Computed values

When MgSc₄Ir₂ [R3̄m, #166] is calculated with DFT (PBEsol), the D(E) averaged from about 0.2 eV below to about 0.2 eV above EF is 0.857 states/eV per atom, the G_Hill is 25.01 GPa, the Young's modulus (Voigt–Reuss–Hill average) is 69.71 GPa, the stiffness matrix element C11 is 135.7 GPa, the stiffness matrix element C12 is 95.80 GPa and the stiffness matrix element C13 is 93.67 GPa.
When Sr₂MgHg₃ [Cm, #8] is calculated with DFT (r2SCAN), the E_form is -0.47 eV/atom.